{"formula": "ordered AlAs0.75Sb0.25", "sg": "P-4m2", "xc": "PBEsol+D3(BJ)", "calculated band gap Eg [eV]": 0.96}